r2SCAN+rVV10 with HSE06 band edges gives the tetragonal PbTiO$_3$ (100)/rhombohedral MoS$_2$ (0001) interface a VBO (PbTiO$_3$ relative to MoS$_2$) of -0.21 eV and a CBO (PbTiO$_3$ relative to MoS$_2$) of 1.24 eV. r2SCAN+rVV10 with HSE06 band edges predicts that the InSb (110)/YNiBi (110) interface has a VBO (InSb relative to YNiBi) of -0.54 eV. r2SCAN+rVV10 with HSE06 band edges predicts that the InSb (110)/AlF$_3$ (01-12) interface has a VBO (InSb relative to AlF$_3$) of 7.70 eV and a CBO (InSb relative to AlF$_3$) of -2.96 eV. r2SCAN+rVV10 with HSE06 band edges gives the GaP (110)/BaCu$_2$O$_2$ (001) interface a VBO (GaP relative to BaCu$_2$O$_2$) of -0.14 eV and a CBO (GaP relative to BaCu$_2$O$_2$) of -0.51 eV.